Computed values

Compound; Case; Method; Remark; Relative electronic energy of the product complex (separated reactants set to zero) [kJ/mol]
aqueous Y-O scission with HF₂⁻ as the etching species (Y(OH)₂(H₂O)-OY(OH)₂(H₂O) cluster for Y₂O₃); microsolvated by 3 extra waters, 1 mol/L etchant, metal binds the entering ligand first; ωB97M-V/SMD//B3LYP-D4; "this method missed its lab check; includes the metal's uptake of water; the metal may hold too few waters; forms with a further bridge, which can be much lower, were left out"; -199.9
aqueous cleavage of the In-O bond of In(OH)2(H2O)-OSn(OH)3 (a cluster model of an oxide of In, Ga, Zn or Sn, such as IGZO or ITO) by H2O2 (keeping its O-O bond); microsolvated by 3 extra waters, 1 mol/L etchant, metal binds the entering ligand first; ωB97M-V/SMD//B3LYP-D4; "this method missed its lab check; includes the metal's uptake of water; the metal may hold too few waters; forms with a further bridge, which can be much lower, were left out"; -128.4